Calculated properties

Task: estimate the WC result for ordered Sn0.25Si0.75O2 (P3) (remark: doubtful: it includes the strain energy of another functional's geometry).
Answer: formation enthalpy -2.44 eV atom⁻¹

Task: estimate the r²SCAN result for a neutral Sc vacancy (6-fold site) in Sc5NCl8 (C2/m) (28-atom cell, from the pure elements) (remark: doubtful).
Answer: formation energy 1.79 eV

Task: estimate the LDA result for the (11-20) surface of InAl2 (P-3m1) (4.5 Å film) (remark: doubtful).
Answer: density of states N(E) averaged over approximately E_F ± 0.2 eV 0.540 states/eV per atom

Task: estimate the r2SCAN+D3(BJ) result for a neutral O vacancy (site 3 of 4) in KH3Cu2S2O10 (C2/m) (36-atom cell).
Answer: computed maximum gap around the Fermi energy 3.206 eV and computed E_LUMO − E_HOMO 0.952 eV

Task: estimate the GGA-PBEsol result for a neutral missing K atom (11-fold site) in K7NbAs4 (Pmn21) (calculated in a cell of 24 atoms).
Answer: total spin moment per cell 1 Bohr magnetons and largest on-site spin moment 0.090 Bohr magnetons

Task: estimate the DD-RSH-CAM result for a neutral Cs vacancy in CsPO3 (Pnma) (40-atom cell).
Answer: computed maximum gap around the Fermi energy 6.782 eV, computed E_LUMO − E_HOMO 1.383 eV, total spin moment per cell 1 Bohr magnetons and largest on-site spin moment 0.428 Bohr magnetons

Task: estimate the GGA-PBEsol result for Ba2AuCu (Amm2).
Answer: lattice parameter along the a axis 4.584 Å, lattice constant b 4.527 Å, lattice parameter c 12.09 Å, density ρ 7.084 g/cm³, nearest-neighbor distance averaged over all atoms 2.988 Å and minimum nearest-neighbour distance 2.691 Å

Task: estimate the r²SCAN result for Lu at the Ta position in double perovskite strontium aluminum tantalate (Fm-3m) (1 out of 4).
Answer: total spin moment per cell 2 Bohr magnetons and largest on-site spin moment 0.162 Bohr magnetons

Q: What does SCAN+rVV10 give for a free-standing 2D crystal of HgPtCl6 (C2/m) (2L)?
A: The ionisation energy is 6.99 eV.

Task: estimate the GGA-PBEsol result for a neutral missing O atom (site 1 of 2) in BaSrMn2O5 (P4/mmm) (36-atom host supercell, chemical potentials taken from the elemental phases) (remark: not the ground state).
Answer: formation energy 3.42 eV

Q: What does HSE give for the (110) surface of MnCo4 (I4/m) (slab thickness = 3.9 Å)?
A: The work function Φ is 3.97 eV.

Task: estimate the MACE-MPA-0 (machine-learned potential) result for HfV2Mo3Si3 (Amm2).
Answer: bulk modulus B 208 GPa

Q: What does HISS+SOC give for the (100) surface of Be4CdTe5 (I-4m2) (4.1 Å film)?
A: The computed lowest direct band-gap energy E_dir is 3.104 eV.

Q: What does GGA-PBEsol give for Cu2HgSiS2Se2 (P1)?
A: The volume per atom is 20.3 Å³ per atom.

Task: estimate the LDA result for a neutral missing F atom (site 6 of 6) in TlHSnF6 (P1) (calculated in a cell of 36 atoms).
Answer: total spin moment per cell 1 Bohr magnetons and largest on-site spin moment 0.370 Bohr magnetons

Task: estimate the HISS result for the (110) surface of inverse Heusler Fe2CoAl (slab thickness = 4.0 Å) (remark: doubtful: the cells may be in different spin or electronic states, so their differences needn't come from the stated change).
Answer: work function Φ 4.35 eV